Calculated properties

crystal & system & method & remark & result \\
\hline
h-BN & boron–oxygen complex (B_N–O_N), at the measured lattice, charge -1 & r2SCAN meta-GGA & - & N Bader charge (one atom, 3.9 Å from the defect center) -2.21 e \\
alpha-GaN & cadmium–beryllium complex (Cd_Ga–Beᵢ), charge +1 & r2SCAN meta-GGA & - & N Bader charge (one atom, 0.4 Å from the defect center) -1.84 e; mean Bader charge on 2 Ga atoms at 2.0 Å from the defect centre 1.59 e; Ga Bader charge (one atom, 2.2 Å from the defect center) 1.61 e; mean Bader charge on 2 N atoms at 3.0 Å from the defect centre -1.84 e; N Bader charge (one atom, 3.2 Å from the defect center) -1.58 e; N Bader charge (one atom, 3.3 Å from the defect center) -1.61 e \\
AlN(101̄0) with coadsorbed NH₂ and H, one on each first-layer Al and N atom, respectively & N atom (bonded to 2 C and Hf) of intact adsorbed Hf(NMe2)4, coverage 1.08 per nm² & r2SCAN on r2SCAN+rVV10 geometries & - & N Bader charge (ground state) -1.29 e; net Bader charge of the core-ionized nitrogen atom, core-hole charge included -1.21 e; core-hole-induced increase in the adsorbate's Bader electron count (overestimates CT) 0.11 \\
bare β-Si3N4(0001) & N atom (in C6H18N3Ti; bonded to 2 C and Ti, and to Si of the surface; one of 2 alike) of reacted Ti(NMe2)4 (split into C6H18N3Ti (on N and Si) and C2H6N (on Si)), coverage 0.67 per nm² & r2SCAN on r2SCAN+rVV10 geometries & the surface is metastable, as it has a lower form; other products may be lower & N Bader charge (ground state) -1.48 e; net Bader charge of the core-ionized nitrogen atom, core-hole charge included -1.31 e; core-hole-induced increase in the adsorbate's Bader electron count (overestimates CT) 0.24; range of initial-state N 1s core-level shifts among like atoms (max − min) 0.13 eV \\